According to DFT (r2SCAN), an iron-on-scandium substitution in CrB-type scandium monosilicide in Cmcm, no. 63 (1 out of 14) has a density of states N(E) averaged over approximately EF ± 0.4 eV of 0.484 states/eV per atom, a spin polarization around the Fermi energy of -3.42 %, a cell spin magnetic moment of 3.079 μB and a maximum spin magnetic moment on a single atom of 3.028 μB.

According to DFT (PBEsol), neutral nitrogen in an interstitial position in ZnGa3Al12 in P4/mmm, no. 123 (cell size N_atoms = 32) has a density of states N(E) averaged over approximately EF ± 0.4 eV of 0.378 states/eV per atom.

At the DFT (LDA) level, a nickel-on-zinc substitution in SrCa2Zn2 in I4/mmm, no. 139 (10% Ni substitution) shows a density of states N(E) averaged over approximately EF ± 0.4 eV of 0.953 states/eV per atom.

According to hybrid DFT (HSE06), neutral interstitial indium in Mg12PtIn3 in P4/mmm, no. 123 (cell size N_atoms = 32) has a density of states N(E) averaged over approximately EF ± 0.4 eV of 0.344 states/eV per atom.

At the DFT (LDA) level, TaSn3S8 in P2/m, no. 10 shows a density of states N(E) averaged over approximately EF ± 0.4 eV of 0.175 states/eV per atom.

According to DFT (r2SCAN), a neutral Rh vacancy in ScRhNi4 in F-43m (24-atom cell) has a density of states N(E) averaged over approximately EF ± 0.4 eV of 1.093 states/eV per atom, a spin polarization around the Fermi energy of -52.76 %, a cell spin magnetic moment of 9.52 μB and a maximum spin magnetic moment on a single atom of 0.671 μB.

At the DFT (PBEsol) level, a nitrogen-on-oxygen substitution in Sr2ZrAlO6 in I4/mmm, no. 139 (1 out of 18) shows a density of states N(E) averaged over approximately EF ± 0.4 eV of 0.491 states/eV per atom.

According to r2SCAN+D3(BJ)+SOC, a bismuth-on-selenium substitution (next to 2 Ti and 1 Zr) in ZrTiSe4 in P2/m, no. 10 (12.5% Bi substitution) has a density of states N(E) averaged over approximately EF ± 0.4 eV of 0.402 states/eV per atom.

At the DFT (PBEsol) level, Fe substituting for Co (next to 9 Co and 3 Ru) in Ru2Co5Ni3 in P3m1 (20% Fe) shows a density of states N(E) averaged over approximately EF ± 0.4 eV of 1.238 states/eV per atom, a spin polarization around the Fermi energy of -25.67 % and a maximum spin magnetic moment on a single atom of 1.755 μB.

At the rev-vdW-DF2 level, a bromine-on-selenium substitution (site 1 of 6) in TaWSSe3 in Cm, no. 8 (1 out of 12) shows a density of states N(E) averaged over approximately EF ± 0.4 eV of 0.259 states/eV per atom.

At the DFT (PBEsol) level, a chlorine-on-carbon substitution in Hf6CN in P-31c, no. 163 (25% Cl substitution) shows a density of states N(E) averaged over approximately EF ± 0.4 eV of 0.644 states/eV per atom.

According to DFT (r2SCAN), neutral oxygen in an interstitial position in Ni2CuAl3 in P21/m, no. 11 (cell size N_atoms = 24) has a density of states N(E) averaged over approximately EF ± 0.4 eV of 0.284 states/eV per atom.

According to vdW-DF2, Ba2AuSe in Cmcm, no. 63 has a density of states N(E) averaged over approximately EF ± 0.4 eV of 0.607 states/eV per atom.

According to HSE06+D3(BJ), Te substituting for Se in Ta3WS6Se2 in Imm2 (1 in 4) has a density of states N(E) averaged over approximately EF ± 0.4 eV of 0.349 states/eV per atom.

At the optPBE-vdW level, ZrMoSe4 in Cm, no. 8 shows a density of states N(E) averaged over approximately EF ± 0.4 eV of 0.364 states/eV per atom.

According to HSE03, a neutral Bi vacancy (next to 8 Bi, 2 Ca and 2 La) in CaLaBi6 in P4/mmm (32-atom cell) (remark: doubtful) has a density of states N(E) averaged over approximately EF ± 0.4 eV of 0.518 states/eV per atom.

According to SG4, a neutral cobalt vacancy in CaCoGa4 in Pmma, no. 51 (cell size N_atoms = 24) has a density of states N(E) averaged over approximately EF ± 0.4 eV of 0.337 states/eV per atom.

At the DFT (r2SCAN) level, neutral ruthenium on the yttrium site (next to 6 Rh and 2 Ru) in Y6RuRh5 in Cmmm, no. 65 (cell size N_atoms = 36) shows a density of states N(E) averaged over approximately EF ± 0.4 eV of 0.552 states/eV per atom.

According to BEEF-vdW, a gold-on-silver substitution in LaAg4Zn in F-43m, no. 216 (1 out of 16) has a density of states N(E) averaged over approximately EF ± 0.4 eV of 0.474 states/eV per atom.

According to HISS, neutral niobium on the titanium site (site 2 of 2) in Ti4NbMo3C4 in R3m, no. 160 (cell size N_atoms = 24) has a density of states N(E) averaged over approximately EF ± 0.4 eV of 0.503 states/eV per atom.

At the DFT (r2SCAN) level, a neutral cobalt vacancy in RuRh2Co in P4/mmm, no. 123 (cell size N_atoms = 32) shows a density of states N(E) averaged over approximately EF ± 0.4 eV of 1.016 states/eV per atom, a spin polarization around the Fermi energy of -20.22 %, a cell spin magnetic moment of 18.23 μB and a maximum spin magnetic moment on a single atom of 2.202 μB.

At the DFT (r2SCAN) level, inverse Heusler Mn2CoSb (remark: doubtful: the cell may not be fully relaxed) shows a density of states N(E) averaged over approximately EF ± 0.4 eV of 1.030 states/eV per atom, a spin polarization around the Fermi energy of -60.22 % and a maximum spin magnetic moment on a single atom of 3.464 μB.

According to DFT (PBEsol), a neutral hafnium vacancy (site 1 of 2) in VHfTaC3 in P3m1, no. 156 (cell size N_atoms = 48) has a density of states N(E) averaged over approximately EF ± 0.4 eV of 0.300 states/eV per atom.

At the r2SCAN-L level, neutral titanium on the hafnium site in HfTi6Sn4 in R-3m, no. 166 (cell size N_atoms = 44) shows a density of states N(E) averaged over approximately EF ± 0.4 eV of 1.039 states/eV per atom.